Relaxed structures from a DFT study of an Al vacancy near the interface of SiO2 on the polar faces of Al0.25Ga0.75N

They can include metastable forms and reference structures, such as a clean host or a free molecule. Learned potentials proposed many of the starting structures, and made any amorphous part.

A periodic cell (Al19Ga59H6N75O73Si33, charge +1, net moment 2 μB), relaxed in r2SCAN:
265
Lattice="11.4786 0 0 -0.4415 11.4701 0 0.8757 -0.6175 24.9292" pbc="T T T"
N 2.277 8.836 0.403
N 8.499 7.16 0.464
N 4.631 11.088 0.536
N 9.402 4.151 0.679
N 6.245 4.886 0.719
N 3.284 5.714 0.688
N 0.16 6.44 0.69
N 5.415 7.939 0.683
N 1.034 3.391 0.838
N 10.746 9.557 0.836
N 7.784 10.337 0.808
N 1.882 0.411 0.851
N 10.375 1.127 0.916
N 7.228 1.902 0.856
N 4.134 2.704 0.939
Ga 4.071 9.327 1.104
Ga 8.031 5.399 1.238
Ga 1.919 7.03 1.24
Ga 10.294 7.704 1.216
Ga 7.225 8.517 1.222
Ga 6.792 0.083 1.325
Ga 3.744 0.855 1.281
Ga 11.155 4.695 1.325
Al 5.016 6.167 1.308
Al 1.044 10.065 1.262
Al 0.595 1.652 1.442
Ga 9.018 2.385 1.394
Ga 2.784 3.976 1.411
Al 9.483 10.854 1.42
Ga 5.913 3.168 1.485
N 7.457 8.553 3.147
N 3.877 9.45 3.071
N 8.047 5.438 3.241
N 4.951 5.953 3.193
N 1.978 7.009 3.245
N 10.3 7.713 3.205
N 1.083 9.99 3.189
N 6.779 0.086 3.286
N 3.723 0.869 3.268
N 0.63 1.642 3.31
N 8.981 2.399 3.343
N 11.176 4.684 3.277
N 9.452 10.803 3.3
N 5.92 3.19 3.403
N 2.802 3.989 3.351
Ga 1.951 0.331 3.872
Ga 10.336 1.129 3.93
Ga 4.125 2.661 3.943
Ga 1.027 3.425 3.946
Ga 9.408 4.195 3.927
Al 6.368 4.935 3.949
Al 3.218 5.734 3.932
Ga 0.172 6.466 3.877
Ga 8.566 7.173 3.915
Al 2.323 8.745 3.894
Ga 10.771 9.5 3.864
Ga 7.673 10.319 3.937
Ga 4.587 11.062 3.923
Ga 7.224 1.867 3.968
N 1.944 0.338 5.819
N 6.341 4.961 5.831
N 3.237 5.752 5.822
N 2.404 8.736 5.806
N 10.779 9.509 5.812
N 10.328 1.11 5.863
N 7.2 1.827 5.903
N 4.122 2.65 5.882
N 1 3.44 5.877
N 9.45 4.209 5.875
N 0.2 6.446 5.851
N 8.544 7.233 5.857
N 7.632 10.309 5.88
N 4.603 11.009 5.878
N 5.427 8.014 6.117
Al 1.935 6.979 6.442
Al 6.77 0.081 6.502
Ga 3.698 0.848 6.486
Ga 0.623 1.619 6.483
Ga 8.99 2.392 6.468
Ga 5.907 3.168 6.504
Ga 2.781 3.948 6.471
Al 11.192 4.692 6.465
Ga 8.094 5.453 6.544
Ga 10.328 7.739 6.477
Ga 7.247 8.512 6.531
Al 4.098 9.295 6.487
Ga 1.053 10.038 6.469
Ga 9.447 10.784 6.463
Ga 5.007 6.179 6.553
N 11.193 4.666 8.347
N 1.938 6.958 8.333
N 6.768 0.101 8.392
N 3.68 0.885 8.437
N 0.659 1.572 8.423
N 8.986 2.379 8.384
N 2.816 3.914 8.401
N 10.291 7.769 8.419
N 4.173 9.238 8.394
N 1.075 10.092 8.43
N 9.449 10.764 8.394
N 5.875 3.219 8.452
N 8.045 5.439 8.487
N 5.062 6.224 8.538
N 7.155 8.479 8.492
Ga 10.32 1.098 8.993
Ga 7.219 1.904 9.043
Al 4.124 2.673 8.959
Ga 9.43 4.158 9.037
Ga 0.13 6.459 8.966
Ga 2.374 8.751 8.952
Ga 7.673 10.288 9.03
Al 1.967 0.367 9.069
Ga 1.037 3.385 9.054
Ga 3.269 5.677 9.068
Ga 8.535 7.231 9.133
Ga 10.787 9.537 9.103
Ga 4.568 11.052 9.057
Al 6.333 4.937 9.165
Al 5.428 8.003 9.167
N 4.095 2.726 10.791
N 10.31 1.113 10.893
N 9.443 4.097 10.944
N 0.161 6.485 10.885
N 2.365 8.679 10.88
N 7.706 10.288 10.94
N 2.005 0.389 11.014
N 7.264 1.911 10.99
N 0.999 3.303 10.995
N 3.203 5.716 11.045
N 4.541 11.024 11.034
N 6.326 4.925 11.116
N 8.547 7.239 11.067
N 10.839 9.578 11.097
Al 1.878 6.948 11.24
N 5.35 8.076 11.154
Ga 6.804 0.11 11.543
Ga 3.816 1.006 11.547
Ga 11.206 4.666 11.541
Al 0.559 1.533 11.581
Al 9.031 2.363 11.577
Ga 5.827 3.076 11.6
Ga 1.191 10.055 11.616
Ga 9.445 10.829 11.575
Ga 2.754 3.882 11.675
Ga 8.171 5.401 11.682
Ga 7.226 8.535 11.705
Al 3.951 9.335 11.674
Ga 4.982 6.21 11.818
Ga 10.342 7.739 11.768
O 5.066 1.953 13.038
O 2.665 9.774 13.114
O 11.72 0.933 13.193
H 2.8 3.76 13.191
O 6.953 -0.07 13.31
O 9.32 2.12 13.266
O 11.407 5.139 13.275
H 10.553 7.857 13.28
O 8.71 5.245 13.389
O 7.532 8.904 13.471
O 4.989 6.03 13.639
O 9.095 11.024 13.75
Si 10.306 1.07 13.981
Si 7.506 10.397 14.061
Si 10.099 5.231 14.205
O 3.255 7.695 14.583
Si 5.204 2.264 14.652
Si 3 9.281 14.683
O 6.384 3.404 14.756
O 4.403 10.029 14.901
Si 4.125 6.362 14.962
O 3.73 2.715 15.141
O 10.161 3.99 15.229
O 2.986 5.23 15.241
O 10.106 6.548 15.182
O 10.632 1.447 15.514
O 5.609 1.008 15.569
O 6.92 10.465 15.579
O 1.155 3.227 15.691
Si 2.687 3.745 15.823
O 1.891 9.554 15.822
O 7.75 5.594 15.88
Si 5.37 10.906 15.86
Si 11.07 2.946 16.028
Si 7.116 4.08 16.053
O 5.021 6.608 16.33
Si 8.945 6.67 16.285
O 8.636 8.269 16.511
O 10.916 9.664 16.636
O 8.125 3.016 16.738
O 5.905 4.286 17.117
Si 0.96 9.4 17.16
Si 9.47 9.397 17.344
O 4.861 10.559 17.345
O 2.983 3.775 17.39
O 10.615 3.062 17.589
O 8.612 10.749 17.625
Si 5.571 5.778 17.652
O 9.456 6.179 17.743
O 1.065 7.936 17.894
Si 9.054 2.971 18.079
O 1.424 10.538 18.239
O 6.903 6.289 18.477
Si 3.12 4.614 18.741
O 4.375 5.645 18.721
O 9.877 8.913 18.842
Si 5.356 -0.454 18.895
O 8.865 1.592 18.878
Si 8.409 5.783 18.916
Si 8.461 0.041 18.952
O 1.81 5.54 18.95
O 4.471 0.896 19.106
O 8.558 4.171 19.067
O 6.885 -0.067 19.15
Si 1.369 7.065 19.253
Si 1.671 -0.367 19.762
O 3.376 3.444 19.814
O 4.438 9.731 19.784
O 2.085 1.183 19.967
O 2.59 7.811 20.004
Si 3.568 1.863 20.067
O 11.562 6.89 20.246
Si 9.942 9.844 20.179
O 11.175 10.878 20.186
O 8.88 6.505 20.281
O 8.639 10.778 20.264
Si 3.254 9.108 20.7
O 2.132 10.268 20.812
Si 10.176 7.129 21.03
O 10.031 8.719 21.319
O 4.327 1.903 21.493
O 5.788 -0.248 22.043
O 3.629 8.659 22.229
O 10.111 6.448 22.538
Si 5.243 1.161 22.567
O 5.347 4.165 23.22
O 1.515 7.322 23.22
O 6.148 8.649 23.163
O 11.485 4.263 23.279
O 2.748 4.717 23.304
O 6.452 1.921 23.353
O 10.185 1.905 23.382
O 8.785 4.108 23.372
O 7.401 6.25 23.383
O 8.232 -0.561 23.516
O 1.554 0.902 23.495
O 4.696 6.598 23.517
Si 2.661 8.39 23.516
Ga 6.041 10.401 23.476
Si 8.968 6.724 23.649
O 8.739 8.315 23.57
O 10.363 10.34 23.597
O 4.137 0.644 23.72
Ga 7.023 3.697 23.692
Ga 1.181 5.576 23.651
O 1.976 9.874 23.652
Si 10.21 3.453 23.786
Si 4.2 5.069 23.811
Si 6.156 7.235 23.807
Ga 11.288 0.59 23.856
Si 2.717 -0.05 24.015
Si 8.884 9.855 23.96
H 1.935 2.759 24.741
H 11.565 9.033 24.743
H 8.072 1.26 24.759
H 5.104 2.131 24.854

A periodic cell (Al19Ga59H6N75O73Si33, charge -1, net moment 2 μB), relaxed in r2SCAN:
265
Lattice="11.4786 0 0 -0.4415 11.4701 0 0.8757 -0.6175 24.9292" pbc="T T T"
N 2.281 8.829 0.393
N 8.502 7.158 0.453
N 4.634 11.075 0.526
N 9.409 4.141 0.656
N 6.249 4.884 0.699
N 3.291 5.71 0.677
N 0.161 6.43 0.678
N 5.418 7.933 0.657
N 1.882 0.4 0.842
N 7.231 1.899 0.841
N 1.039 3.382 0.832
N 10.752 9.552 0.823
N 7.789 10.33 0.794
N 10.38 1.121 0.906
N 4.137 2.698 0.929
Ga 4.084 9.307 1.119
Ga 8.031 5.389 1.229
Ga 1.926 7.016 1.24
Ga 10.297 7.697 1.214
Ga 7.213 8.506 1.234
Ga 6.796 0.081 1.318
Ga 3.75 0.85 1.282
Ga 11.157 4.685 1.325
Al 1.05 10.054 1.268
Al 0.6 1.645 1.446
Ga 9.018 2.381 1.391
Ga 2.793 3.976 1.42
Al 5.019 6.163 1.387
Al 9.486 10.845 1.417
Ga 5.915 3.173 1.486
N 7.449 8.542 3.14
N 3.888 9.438 3.062
N 8.05 5.419 3.213
N 4.974 6.027 3.204
N 1.973 6.998 3.224
N 10.304 7.702 3.192
N 1.081 9.981 3.183
N 6.783 0.081 3.268
N 3.723 0.866 3.259
N 0.629 1.63 3.308
N 8.985 2.387 3.335
N 2.786 3.978 3.348
N 11.171 4.673 3.271
N 9.457 10.797 3.289
N 5.929 3.172 3.393
Ga 1.956 0.321 3.87
Ga 10.337 1.119 3.928
Ga 4.129 2.67 3.932
Ga 1.033 3.421 3.942
Ga 9.397 4.19 3.92
Al 6.314 4.973 3.89
Al 3.292 5.743 3.878
Ga 0.184 6.457 3.868
Ga 8.556 7.157 3.884
Al 2.339 8.729 3.872
Ga 10.771 9.488 3.86
Ga 7.671 10.307 3.914
Ga 4.59 11.05 3.903
Ga 7.22 1.864 3.962
N 1.945 0.333 5.816
N 6.356 4.936 5.788
N 3.219 5.738 5.782
N 0.202 6.44 5.843
N 8.56 7.216 5.82
N 2.396 8.73 5.78
N 10.775 9.505 5.807
N 10.328 1.106 5.861
N 7.203 1.819 5.898
N 4.122 2.648 5.875
N 0.995 3.432 5.874
N 9.45 4.203 5.868
N 7.639 10.319 5.851
N 4.606 11.016 5.853
Ga 5.007 6.166 6.427
Al 1.945 6.973 6.423
N 5.427 8.014 6.352
Al 4.105 9.287 6.435
Al 6.769 0.074 6.492
Ga 3.705 0.845 6.481
Ga 0.624 1.616 6.477
Ga 8.988 2.389 6.463
Ga 5.911 3.171 6.492
Ga 2.782 3.954 6.455
Al 11.19 4.689 6.455
Ga 8.083 5.451 6.524
Ga 10.325 7.729 6.468
Ga 7.26 8.508 6.451
Ga 1.058 10.026 6.461
Ga 9.443 10.78 6.462
N 11.189 4.669 8.338
N 1.947 6.966 8.325
N 6.762 0.095 8.387
N 3.673 0.897 8.435
N 0.653 1.576 8.419
N 8.983 2.382 8.383
N 5.877 3.216 8.449
N 2.811 3.92 8.392
N 10.296 7.765 8.414
Al 5.444 7.995 8.403
N 7.244 8.501 8.44
N 4.102 9.316 8.36
N 1.062 10.095 8.424
N 9.444 10.774 8.396
N 8.04 5.447 8.478
N 5.051 6.16 8.471
Al 4.12 2.682 8.947
Ga 10.317 1.103 8.99
Ga 7.212 1.899 9.037
Ga 1.039 3.393 9.039
Ga 9.42 4.169 9.026
Ga 0.14 6.463 8.953
Ga 2.377 8.764 8.959
Ga 7.664 10.276 9.036
Al 1.961 0.368 9.055
Ga 3.289 5.686 9.059
Ga 8.529 7.242 9.141
Ga 10.781 9.538 9.088
Ga 4.558 11.05 9.065
Al 6.32 4.951 9.158
N 4.089 2.732 10.787
N 10.305 1.119 10.897
N 9.438 4.107 10.937
N 0.166 6.49 10.877
N 2.366 8.689 10.888
N 7.69 10.284 10.95
N 1.989 0.392 11.005
N 7.259 1.912 10.989
N 0.996 3.313 10.982
N 3.209 5.719 11.043
N 4.531 11.03 11.044
N 6.319 4.936 11.121
N 8.542 7.249 11.079
N 10.833 9.584 11.09
Al 1.889 6.954 11.216
Ga 6.793 0.106 11.546
Ga 3.803 1.005 11.512
Ga 11.205 4.676 11.523
N 5.335 8.091 11.492
Ga 9.428 10.825 11.547
Al 0.558 1.549 11.569
Al 9.023 2.375 11.567
Ga 5.824 3.092 11.586
Ga 1.191 10.052 11.608
Ga 2.753 3.899 11.666
Ga 8.161 5.412 11.674
Al 3.974 9.316 11.701
Ga 10.335 7.746 11.757
Ga 7.178 8.528 11.752
Ga 4.985 6.25 11.868
O 5.074 1.979 13.039
O 2.621 9.785 13.136
O 11.736 1.013 13.207
H 2.759 3.755 13.185
O 6.966 -0.069 13.319
O 9.32 2.169 13.265
O 11.392 5.12 13.273
H 10.607 7.851 13.262
O 8.696 5.241 13.394
O 7.663 8.934 13.497
O 4.93 5.876 13.69
O 9.116 11.078 13.769
Si 10.31 1.118 13.971
Si 7.544 10.421 14.067
Si 10.087 5.235 14.196
Si 5.206 2.279 14.643
O 3.276 7.689 14.585
Si 3 9.273 14.671
O 6.405 3.396 14.773
O 4.398 10.029 14.901
Si 4.103 6.335 14.982
O 3.743 2.756 15.147
O 10.093 6.561 15.172
O 10.162 4.026 15.265
O 2.924 5.26 15.335
O 10.615 1.474 15.52
O 5.585 1.015 15.566
O 6.927 10.486 15.583
O 1.152 3.22 15.724
O 1.902 9.53 15.834
Si 5.372 10.913 15.842
Si 2.68 3.746 15.851
O 7.74 5.601 15.891
Si 11.062 2.96 16.042
Si 7.119 4.082 16.061
Si 8.941 6.674 16.281
O 5.009 6.603 16.352
O 8.63 8.271 16.527
O 10.92 9.657 16.636
O 8.13 3.025 16.757
O 5.91 4.282 17.131
Si 0.965 9.386 17.158
Si 9.474 9.399 17.345
O 4.87 10.565 17.335
O 2.99 3.729 17.421
O 10.615 3.064 17.611
O 8.626 10.758 17.63
Si 5.569 5.774 17.661
O 9.453 6.177 17.74
O 1.06 7.924 17.898
Si 9.055 2.976 18.096
O 1.427 10.529 18.236
O 6.901 6.289 18.488
O 4.378 5.626 18.737
Si 3.124 4.595 18.755
O 9.882 8.916 18.843
Si 5.359 -0.457 18.885
O 8.859 1.595 18.893
O 1.815 5.528 18.948
Si 8.411 5.79 18.92
Si 8.465 0.04 18.958
O 4.479 0.897 19.097
O 8.562 4.177 19.084
O 6.89 -0.079 19.151
Si 1.374 7.053 19.255
Si 1.676 -0.374 19.757
O 3.377 3.438 19.842
O 4.433 9.729 19.772
O 2.096 1.174 19.96
O 2.598 7.802 19.994
Si 3.579 1.854 20.073
O 11.567 6.873 20.245
Si 9.951 9.845 20.18
O 11.177 10.888 20.174
O 8.887 6.522 20.275
O 8.644 10.774 20.266
Si 3.259 9.099 20.7
O 2.129 10.253 20.803
Si 10.186 7.125 21.037
O 10.063 8.719 21.313
O 4.343 1.881 21.489
O 5.793 -0.266 22.045
O 3.636 8.648 22.22
O 10.113 6.444 22.534
Si 5.258 1.145 22.573
O 6.16 8.629 23.126
O 5.352 4.159 23.2
O 1.53 7.309 23.202
O 6.462 1.917 23.341
O 10.212 1.901 23.347
O 8.79 4.085 23.337
O 11.488 4.263 23.252
O 2.76 4.709 23.289
O 7.411 6.246 23.365
O 8.231 -0.573 23.496
O 1.562 0.884 23.472
O 4.699 6.59 23.497
O 8.752 8.317 23.542
Si 2.673 8.377 23.521
Ga 6.043 10.373 23.483
O 1.989 9.865 23.63
O 10.362 10.342 23.575
O 4.141 0.636 23.713
Ga 7.026 3.704 23.706
Ga 1.194 5.562 23.655
Si 8.97 6.727 23.65
Si 10.216 3.446 23.767
Si 4.211 5.061 23.815
Si 6.159 7.225 23.804
Ga 11.297 0.586 23.86
Si 2.722 -0.062 24.012
Si 8.887 9.853 23.956
H 8.073 1.261 24.745
H 1.942 2.75 24.736
H 11.572 9.027 24.731
H 5.103 2.133 24.845

A periodic cell (Al19Ga59H6N75O73Si33, charge +4, net moment 1 μB), relaxed in r2SCAN:
265
Lattice="11.4786 0 0 -0.4415 11.4701 0 0.8757 -0.6175 24.9292" pbc="T T T"
N 2.232 8.821 0.31
Ga 4.08 9.34 0.446
N 8.428 7.192 0.51
N 4.625 11.139 0.576
N 9.375 4.152 0.676
N 6.219 4.865 0.704
N 3.244 5.7 0.67
N 0.118 6.442 0.672
N 5.37 7.856 0.688
N 1.869 0.393 0.841
N 1.01 3.381 0.834
N 10.356 1.114 0.936
N 7.221 1.89 0.875
N 4.112 2.7 0.945
N 10.747 9.535 0.866
N 7.741 10.266 0.887
Ga 7.995 5.389 1.228
Ga 1.894 7.012 1.177
Ga 10.253 7.692 1.219
Al 1.047 10.052 1.23
Ga 6.789 0.082 1.341
Ga 3.715 0.861 1.265
Ga 11.133 4.689 1.299
Ga 7.093 8.481 1.342
Al 0.581 1.641 1.432
Ga 9.014 2.39 1.389
Ga 2.755 3.972 1.407
Al 4.968 6.112 1.369
Al 9.475 10.837 1.41
Ga 5.897 3.162 1.488
N 8.029 5.46 3.245
N 4.949 5.979 3.201
N 1.966 7.003 3.211
N 10.235 7.724 3.22
N 1.128 9.983 3.175
N 6.827 0.109 3.305
N 3.726 0.858 3.267
N 0.645 1.628 3.307
N 9.011 2.416 3.345
N 11.166 4.679 3.264
N 9.456 10.798 3.302
N 5.929 3.176 3.413
N 2.772 3.987 3.354
N 7.027 8.499 3.471
Ga 1.956 0.334 3.889
Ga 10.356 1.14 3.931
Ga 4.118 2.72 3.937
Ga 1.018 3.424 3.942
Ga 9.402 4.218 3.927
Al 6.314 4.97 3.903
Al 3.274 5.738 3.885
Ga 0.125 6.443 3.862
Ga 10.75 9.498 3.866
Ga 7.276 1.934 3.978
Ga 8.525 7.17 3.971
Al 2.056 8.642 3.991
Ga 7.725 10.379 3.993
Ga 5.133 -0.075 4.05
N 5.776 8.522 4.121
N 5.705 8.395 5.393
N 1.976 0.348 5.828
N 6.38 4.972 5.819
N 3.273 5.765 5.809
N 0.244 6.456 5.839
N 2.463 8.737 5.785
N 10.836 9.514 5.812
N 10.367 1.127 5.865
N 7.246 1.844 5.911
N 4.147 2.666 5.881
N 1.015 3.449 5.878
N 9.478 4.223 5.879
N 8.613 7.225 5.894
N 7.71 10.361 5.914
N 4.646 11.069 5.904
Al 4.165 9.32 6.394
Ga 3.7 0.887 6.534
Ga 0.649 1.635 6.504
Ga 9.039 2.41 6.491
Ga 5.945 3.149 6.515
Ga 2.781 3.933 6.479
Al 11.217 4.703 6.479
Al 1.97 6.963 6.463
Ga 10.392 7.744 6.506
Ga 7.382 8.546 6.536
Ga 1.084 10.072 6.511
Ga 9.527 10.814 6.499
Al 6.847 0.117 6.553
Ga 8.134 5.45 6.57
Ga 4.981 5.939 6.621
N 1.975 6.965 8.332
N 4.249 9.215 8.285
N 6.815 0.113 8.416
N 0.7 1.578 8.437
N 9.029 2.389 8.404
N 2.853 3.924 8.404
N 11.229 4.68 8.363
N 10.339 7.782 8.44
N 1.13 10.098 8.444
N 9.507 10.769 8.415
N 3.719 0.892 8.456
N 5.91 3.229 8.456
N 8.082 5.443 8.505
N 5.099 6.234 8.506
N 7.187 8.484 8.451
Ga 2.442 8.757 8.943
Ga 10.362 1.106 9.03
Al 4.162 2.683 8.984
Ga 0.171 6.469 9
Ga 7.726 10.294 9.048
Al 2.007 0.378 9.109
Ga 7.262 1.918 9.076
Ga 1.069 3.389 9.076
Ga 9.469 4.167 9.063
Ga 3.283 5.686 9.093
Ga 8.578 7.24 9.141
Ga 10.84 9.545 9.148
Ga 4.611 11.044 9.053
Al 6.381 4.934 9.187
Al 5.475 8.016 9.155
N 4.13 2.742 10.806
N 10.345 1.12 10.919
N 0.211 6.499 10.916
N 2.422 8.693 10.86
N 7.754 10.29 10.945
N 2.047 0.403 11.038
N 7.299 1.922 11.012
N 1.032 3.31 11.013
N 9.486 4.106 10.979
N 3.244 5.728 11.046
N 4.578 11.023 11.017
N 6.362 4.931 11.122
N 8.586 7.248 11.07
N 5.391 8.08 11.128
N 10.889 9.589 11.129
Al 1.929 6.974 11.274
Ga 6.841 0.107 11.547
Ga 3.863 1.014 11.582
Al 0.595 1.533 11.619
Al 9.065 2.362 11.615
Ga 5.859 3.078 11.632
Ga 11.257 4.677 11.567
Ga 9.484 10.835 11.634
Ga 2.795 3.893 11.685
Ga 8.193 5.427 11.682
Ga 7.259 8.546 11.711
Al 3.993 9.345 11.684
Ga 1.246 10.067 11.658
Ga 5.019 6.224 11.833
Ga 10.38 7.755 11.795
O 5.077 1.925 13.033
O 2.67 9.778 13.103
O 11.743 0.91 13.215
H 2.808 3.792 13.206
O 6.966 -0.092 13.307
O 9.358 2.121 13.296
O 11.434 5.139 13.302
H 10.552 7.851 13.313
O 8.765 5.202 13.389
O 7.558 8.89 13.474
O 5.019 6.017 13.638
O 9.11 11.018 13.747
Si 10.333 1.059 14.014
Si 7.516 10.382 14.075
Si 10.151 5.215 14.261
O 3.259 7.676 14.518
Si 5.205 2.241 14.659
O 6.391 3.378 14.747
Si 2.996 9.26 14.681
O 4.403 10.004 14.886
Si 4.129 6.352 14.953
O 3.727 2.703 15.114
O 2.991 5.215 15.214
O 10.105 6.547 15.194
O 10.189 3.973 15.262
O 10.651 1.428 15.546
O 5.605 0.983 15.564
O 6.917 10.445 15.58
O 1.166 3.214 15.712
Si 2.699 3.735 15.823
O 7.761 5.575 15.827
O 1.877 9.511 15.808
Si 5.363 10.88 15.859
Si 11.091 2.921 16.075
Si 7.114 4.063 16.051
O 5.007 6.611 16.324
Si 8.927 6.665 16.296
O 8.614 8.258 16.509
O 10.891 9.646 16.621
O 8.13 3.017 16.744
O 5.9 4.295 17.099
Si 0.933 9.371 17.144
Si 9.452 9.387 17.345
O 4.84 10.535 17.335
O 3.02 3.776 17.379
O 10.612 3.047 17.622
O 8.598 10.74 17.629
Si 5.557 5.78 17.651
O 9.437 6.161 17.747
O 1.019 7.902 17.87
Si 9.044 2.959 18.099
O 1.398 10.507 18.225
O 6.899 6.285 18.465
Si 3.114 4.611 18.737
O 4.367 5.646 18.725
O 9.857 8.894 18.844
Si 5.336 -0.467 18.882
O 8.842 1.58 18.89
O 1.789 5.519 18.934
Si 8.395 5.769 18.93
Si 8.439 0.028 18.954
O 6.863 -0.085 19.146
O 4.45 0.881 19.099
O 8.542 4.16 19.084
Si 1.333 7.04 19.229
Si 1.638 -0.376 19.735
O 3.359 3.437 19.808
O 4.422 9.714 19.773
O 2.05 1.176 19.929
Si 3.531 1.852 20.035
O 2.553 7.802 19.967
Si 9.917 9.832 20.175
O 11.149 10.866 20.186
O 8.866 6.489 20.303
O 11.543 6.873 20.255
O 8.608 10.758 20.271
Si 3.213 9.098 20.65
O 2.109 10.269 20.794
Si 10.162 7.127 21.037
O 10.007 8.716 21.334
O 4.263 1.881 21.486
O 5.756 -0.266 21.988
O 3.563 8.63 22.196
Si 5.195 1.144 22.532
O 10.104 6.479 22.583
O 1.395 7.316 23.18
O 6.436 1.835 23.344
O 5.287 4.039 23.259
O 11.446 4.221 23.265
O 2.699 4.721 23.292
O 7.399 6.229 23.305
O 10.129 1.859 23.421
O 8.743 4.071 23.367
O 4.724 6.506 23.441
Si 2.533 8.392 23.423
Ga 6.09 10.509 23.414
O 1.516 0.911 23.514
O 5.862 8.687 23.548
O 8.265 -0.571 23.555
Ga 1.117 5.559 23.605
O 8.576 8.312 23.555
O 1.884 9.877 23.625
O 4.12 0.592 23.705
Ga 6.993 3.623 23.683
Si 8.941 6.738 23.663
O 10.356 10.271 23.731
Si 10.169 3.421 23.776
Si 4.165 5.009 23.792
Si 6.157 7.128 23.808
Ga 11.258 0.559 23.863
Si 2.679 -0.058 23.993
Si 8.863 9.802 24.029
H 1.911 2.747 24.737
H 8.077 1.257 24.778
H 11.561 9.012 24.773
H 5.08 2.131 24.858
